First-principles data

Q: What does r2SCAN give for MoPd$_{4}$ (R$\bar{3}$m, no. 166) (+0.75% (0001) biaxial strain)?
A: The volume is 15.1 Å³ per atom.

Task: estimate the SevenNet-l3i5 (machine-learned potential) result for Ga$_{2}$Si$_{2}$O$_{7}$ (C2/m, no. 12).
Answer: volume 10.7 Å³ per atom